optB86b-vdW on r2SCAN geometries gives yttrium diffusing by the vacancy mechanism in tantalum(III) nitride (space group #189) (substitutional on the Ta site, paired with V_Ta) (remark: not checked against measurements; activation energies built on it missed their lab check) an in-plane migration barrier, (001) plane of 3.54 eV, an upper-bound activation energy for migration in three dimensions of 4.07 eV and a highest transition-state energy among the impurity hops, referenced to the ground-state impurity–vacancy complex of 1.86 eV.